- W2C (space group Pbcn): the Boltzmann equation for a metal (r²SCAN, scaled by Ziman's formula, with PBEsol's spin-orbit correction) electrical resistivity due to phonon scattering at 77 K in the Ziman approximation, using r2SCAN with any correction for spin-orbit interaction 7.48 uOhm cm
- Pd5Mg5Sb (space group P3m1, trigonal), spin-orbit: if heavy: the Boltzmann equation for a metal (r²SCAN, scaled by Ziman's formula, with PBEsol's spin-orbit correction) electrical resistivity due to phonon scattering at 77 K in the Ziman approximation, using r2SCAN with any correction for spin-orbit interaction 1.78 uOhm cm
- MoW (space group Cmmm, orthorhombic): the Boltzmann equation for a metal (r²SCAN, scaled by Ziman's formula, with PBEsol's spin-orbit correction) electrical resistivity due to phonon scattering at 77 K in the Ziman approximation, using r2SCAN with any correction for spin-orbit interaction 0.65 uOhm cm
- Al4OsMo2B2 (space group Cmmm, orthorhombic), spin-orbit: if heavy: the Boltzmann equation for a metal (r²SCAN, scaled by Ziman's formula, with PBEsol's spin-orbit correction) electrical resistivity due to phonon scattering at 77 K in the Ziman approximation, using r2SCAN with any correction for spin-orbit interaction 3.41 uOhm cm
- TlTi2C (space group R-3m, rhombohedral), spin-orbit: if heavy: the Boltzmann equation for a metal (r²SCAN, scaled by Ziman's formula, with PBEsol's spin-orbit correction) electrical resistivity due to phonon scattering at 77 K in the Ziman approximation, using r2SCAN with any correction for spin-orbit interaction 1.68 uOhm cm
- Al6TaHf (space group P4/mmm, tetragonal), spin-orbit: if heavy: the Boltzmann equation for a metal (r²SCAN, scaled by Ziman's formula, with PBEsol's spin-orbit correction) electrical resistivity due to phonon scattering at 77 K in the Ziman approximation, using r2SCAN with any correction for spin-orbit interaction 1.77 uOhm cm
- tetragonal WSi2, spin-orbit: if heavy: the Boltzmann equation for a metal (r²SCAN, scaled by Ziman's formula, with PBEsol's spin-orbit correction) electrical resistivity due to phonon scattering at 77 K in the Ziman approximation, using r2SCAN with any correction for spin-orbit interaction 1.03 uOhm cm
- D03 W3Ta: the Boltzmann equation for a metal (r²SCAN, scaled by Ziman's formula, with PBEsol's spin-orbit correction) electrical resistivity due to phonon scattering at 77 K in the Ziman approximation, using r2SCAN with any correction for spin-orbit interaction 0.67 uOhm cm